First-principles data

| compound | system | theory | remark | infrared intensity I_⊥ (per cell, field perpendicular to the surface plane) [km/mol] |
|---|---|---|---|---|
| a-SiO2 terminated by OH at an areal density of 4.1 nm⁻² | band of the symmetric Si-O stretch of O bonded to two Si (mixed with the skeletal bend at Si bonded to C, Cl and two O; the higher in wavenumber of 2 such; 3 modes per cell) at the reacting site after the step O-H* + O-Si(nPr)Cl2* → (O)2Si(nPr)Cl* + HCl (earlier: Si(nPr)Cl3 binds at O-H and loses Cl as HCl), computational cell 1.5 nm² in area | rev-vdW-DF2 | not checked against measurements; one small patch, and a learned potential made the glass; the product may have lower forms; less sure, as it couples to atoms that were held | 7.3 |